Simulation summary

[HSE06 on r2SCAN geometries] amorphous InGaZnO4 (cooled at 270 K/ps), O atom (bonded to 2 In and 1 Ga; 2.98 Å from the defect) at an O vacancy holding two H (charge 0; as two H on metals; the missing O was bonded to 2 In and 1 Ga; nearest metals Ga at 1.8 Å, In at 2.3 Å, Zn at 2.8 Å, In at 2.9 Å and Zn at 3.5 Å) (remark: such values missed their lab check; a learned potential made the glass; includes a lasting rearrangement of the glass): nuclear quadrupole coupling constant C_Q of ¹⁷O = 5.64 MHz